Q: What does DFT (r2SCAN) give for Rh3Ru11 (No. 156)?
A: The mean density of states in a window of roughly ±0.4 eV centred on E_F is 0.918 states/eV per atom.

Task: estimate the DFT (r2SCAN) result for a neutral C vacancy (V_C) (site 5 of 7) in Si5C7 (No. 6) (supercell of 24 atoms) (remark: doubtful: the result may have an error that comes from the set-up or the analysis).
Answer: average outward breathing displacement of the defect's nearest neighbours 0.344 Å

Q: What does DFT (r2SCAN) give for the (110) surface of ordered NaBr0.2I0.8 (No. 139) (12.7 Å thick film)?
A: The surface formation energy is 0.12 J m-2.

Q: What does MACE-MPA-0 (machine-learned potential) give for Ta3Te4 (P63/m)?
A: The bulk modulus is 58 GPa.

Q: What does DFT (r2SCAN) give for a neutral Te vacancy (site 2 of 5) in MgHg4Te5 (Cm) (30-atom cell)?
A: The average outward breathing displacement of the defect's nearest neighbours is -0.206 Å and the largest host-atom relaxation distance is 2.551 Å.

Task: estimate the r2SCAN+rVV10 result for Zn4Ni4Co4ZrHf3 (No. 215).
Answer: volume per atom 13.3 A^3/atom

Task: estimate the r2SCAN+D3(BJ)-ATM result for Te at the I position (Te_I) in γ-silver sulfide iodide (1-in-9 replacement).
Answer: ΔE_sub 1.29 eV

Q: What does DFT-PBEsol give for the (10-10) surface of SiSn (P-3m1) (14.7 Å film, hydrogen-capped)?
A: The theoretical lowest direct bandgap is 0.587 eV.

Q: What does BEEF-vdW give for In at the Ir position (In_Ir) in Al3Co2Ir (No. 123) (1-in-4 replacement) (remark: doubtful)?
A: The total spin moment per cell is 3.429 μB.

Task: estimate the optB88-vdW result for Zn substituting for Pt in RhPtSi (F-43m) (1 in 8).
Answer: mean density of states in a window of roughly ±0.4 eV centred on E_F 0.278 states/eV per atom

Q: What does HISS give for RuCa3O6 (No. 148)?
A: The theoretical largest energy gap near the Fermi level is 1.065 eV, the theoretical occupied-unoccupied gap is 0.052 eV and the maximum spin magnetic moment on a single atom is 1.803 μB.

Task: estimate the r2SCAN+SOC result for Al at the B position (Al_B) in Rh3YB2 (No. 191) (1-in-12 replacement).
Answer: mean density of states in a window of roughly ±0.4 eV centred on E_F 0.353 states/eV per atom

Task: estimate the PET-OMat-S (machine-learned potential) result for Sr3Pd7Al2 (R-3m).
Answer: volume per atom 20.0 A^3/atom

Q: What does DFT-PBEsol give for Ag3LiSc4Se8 (No. 82)?
A: The E_form is -1.20 eV atom⁻¹.

Q: What does HSE12 give for RbK3Cl8F4 (No. 139)?
A: The theoretical E_g is 4.65 eV.

Task: estimate the DFT-PBEsol result for the (100) surface of VPd2NiGe2 (P21/m) (12.4 Å film).
Answer: WF 4.67 eV